Calculated properties

At the HSE06 level, B_{Al} in a-LaAlO3 (remark: this method failed its lab check; a learned potential made the glass) shows a standard deviation over sites of the transition level above valence band (+1/0) of 0.25 eV.
At the HSE06 level, Co_{i} in a-AlN (remark: this method failed its lab check in oxides; a learned potential made the glass; often metastable) shows a standard deviation over sites of the transition level above valence band (+3/+2) of 0.26 eV.
According to HSE06, Lu on La's site in amorphous La2O3 (remark: this method failed its lab check; a learned potential made the glass; the carrier often lies away from the defect) has a standard deviation over sites of the transition level above valence band (0/-1) of 0.13 eV.
According to HSE06, interstitial F in amorphous HfAl2O5 (remark: this method failed its lab check; a learned potential made the glass) has a standard deviation over sites of the transition level above valence band (0/-1) of 0.21 eV.
At the HSE06 level, Cu_{i} in a-SrTiO3 (remark: this method failed its lab check; a learned potential made the glass; the carrier often lies away from the defect) shows a standard deviation over sites of the transition level above valence band (+1/0) of 0.24 eV, a standard deviation over sites of the transition level above valence band (0/-1) of 0.20 eV and a standard deviation over sites of the transition level above valence band (+1/-1) of 0.13 eV.
At the HSE06 level, Au_{i} in a-ZrO2 (remark: this method failed its lab check; a learned potential made the glass) shows a standard deviation over sites of the transition level above valence band (+3/+2) of 0.34 eV, a standard deviation over sites of the transition level above valence band (+2/+1) of 0.09 eV, a standard deviation over sites of the transition level above valence band (+1/0) of 0.18 eV, a standard deviation over sites of the transition level above valence band (0/-1) of 0.20 eV, a standard deviation over sites of the transition level above valence band (+3/+1) of 0.19 eV and a standard deviation over sites of the transition level above valence band (+1/-1) of 0.15 eV.
According to HSE06, Cl_{i} in a-WO3 (remark: this method failed its lab check; a learned potential made the glass) has a standard deviation over sites of the transition level above valence band (+1/0) of 0.12 eV, a standard deviation over sites of the transition level above valence band (0/-1) of 0.23 eV and a standard deviation over sites of the transition level above valence band (+1/-1) of 0.13 eV.
At the HSE06 level, Nb_{La} in a-La2Si2O7 (remark: this method failed its lab check; a learned potential made the glass) shows a standard deviation over sites of the transition level above valence band (+2/+1) of 0.15 eV, a standard deviation over sites of the transition level above valence band (+1/0) of 0.19 eV and a standard deviation over sites of the transition level above valence band (0/-1) of 0.25 eV.
At the HSE06 level, Re_{Ga} in a-InGaZnO4 (remark: this method failed its lab check; a learned potential made the glass; often metastable) shows a standard deviation over sites of the transition level above valence band (+1/0) of 0.20 eV.
According to HSE06, S_{N} in a-SiN1.333 (remark: this method failed its lab check in oxides; a learned potential made the glass; the carrier often lies away from the defect) has a standard deviation over sites of the transition level above valence band (+2/+1) of 0.22 eV and a standard deviation over sites of the transition level above valence band (+1/0) of 0.41 eV.
According to HSE06, V_{O} in a-SiO2 (remark: this method failed its lab check; a learned potential made the glass; HSE06 spreads holes too much in silica) has a standard deviation over sites of the transition level above valence band (+2/+1) of 0.58 eV, a standard deviation over sites of the transition level above valence band (+1/0) of 0.52 eV, a standard deviation over sites of the transition level above valence band (-1/-2) of 0.61 eV, a standard deviation over sites of the transition level above valence band (+2/0) of 0.49 eV and a standard deviation over sites of the transition level above valence band (0/-2) of 0.28 eV.
According to HSE06, Ge_{Hf} in a-HfSiO4 (remark: this method failed its lab check; a learned potential made the glass; the carrier often lies away from the defect) has a standard deviation over sites of the transition level above valence band (+1/0) of 0.25 eV.